Relaxed structures from a DFT study of the aqueous cleavage of the Si-H bond of Si(SiH3)3-H (a cluster model of silicon) by F⁻; 4 further explicit waters

They can include metastable forms and fragments. Learned potentials proposed many of the starting structures.

The reactants' complex (1 F, 18 H, 4 O and 4 Si atoms, charge -1, singlet), relaxed in B3LYP-D4 in a continuum of water:
27
pbc="F F F"
Si 1.434 -1.998 -1.444
Si 0.178 -0.19 -2.25
Si -2.105 -0.49 -1.809
Si 0.956 1.834 -1.359
H 0.355 -0.133 -3.736
F -0.175 -0.316 0.59
O -1.313 -2.394 1.686
O 1.908 -0.044 2.114
O -1.602 1.537 1.723
O 0.574 2.05 3.437
H 2.128 -2.695 -2.565
H 2.485 -1.555 -0.493
H 0.578 -3.008 -0.77
H -2.666 0.635 -1.017
H -2.363 -1.758 -1.08
H -2.881 -0.555 -3.082
H 1.472 2.721 -2.442
H 2.073 1.621 -0.403
H -0.125 2.581 -0.664
H -1.913 -2.749 1.015
H -0.882 -1.615 1.242
H 1.14 -0.17 1.489
H 2.627 0.284 1.554
H -1.083 0.832 1.244
H -1.704 2.247 1.073
H -0.245 1.977 2.897
H 1.147 1.352 3.048

The products' complex (1 F, 18 H, 4 O and 4 Si atoms, charge -1, singlet), relaxed in B3LYP-D4 in a continuum of water:
27
pbc="F F F"
Si 1.763 -2.181 -1.856
Si 0.641 -1.279 0.003
Si 1.754 -1.188 2.071
Si -1.699 -1.074 -0.042
H -1.63 1.033 3.342
F 0.287 -3.071 0.439
O -0.249 2.508 0.867
O -1.874 3.288 -1.203
O 0.908 0.48 -0.458
O -0.389 1.374 -2.715
H 0.813 -2.897 -2.758
H 2.471 -1.173 -2.701
H 2.785 -3.19 -1.448
H 0.821 -1.485 3.198
H 2.385 0.13 2.376
H 2.839 -2.21 2.154
H -2.237 0.303 -0.219
H -2.293 -1.607 1.218
H -2.267 -1.9 -1.149
H -1.358 3.033 -0.397
H -0.712 2.128 1.629
H -2.769 2.953 -1.04
H -1.162 0.497 3.07
H 1.841 0.727 -0.552
H 0.11 1.016 -1.942
H -0.968 2.053 -2.309
H 0.19 1.73 0.422

An intermediate (1 F, 18 H, 4 O and 4 Si atoms, charge -1, singlet), relaxed in B3LYP-D4 in a continuum of water:
27
pbc="F F F"
Si 2.032 -1.403 -0.994
Si 1.196 0.776 -0.828
Si 3.302 1.614 0.094
Si 0.012 1.358 1.106
H 1.246 1.706 -1.99
F -0.522 0.161 -1.684
O -4.088 -0.254 0.003
O -0.523 -2.401 1.875
O -2.755 1.678 -1.613
O -1.893 -1.8 -0.5
H 2.204 -1.948 0.385
H 3.387 -1.411 -1.618
H 1.195 -2.377 -1.748
H 3.894 0.786 1.196
H 3.222 2.994 0.679
H 4.398 1.71 -0.927
H 0.793 0.926 2.301
H -0.107 2.842 1.195
H -1.359 0.801 1.251
H -4.054 0.026 0.93
H -3.311 -0.863 -0.107
H 0.439 -2.331 1.771
H -0.736 -1.762 2.574
H -1.909 1.181 -1.683
H -3.307 1.1 -1.045
H -1.354 -1.106 -0.95
H -1.403 -2.003 0.327
